a-InGaZnO4 (cooling rate 270 K/ps), O atom (bonded to 1 In, 1 Ga and 1 Zn; 2.57 Å from the defect) at interstitial H (charge -1; as a hydroxyl; nearest metals Ga at 2.4 Å, In at 2.6 Å, In at 2.6 Å, Zn at 3.0 Å and Ga at 3.2 Å); HSE06 on r2SCAN geometries (remark: such values missed their lab check; a learned potential made the glass; it may ionize in a larger cell; metals trap two of the electrons, and in HSE06 such forms are almost never as stable as charge +1; includes a lasting rearrangement of the glass); NQCC C_Q for ¹⁷O: 5.12 MHz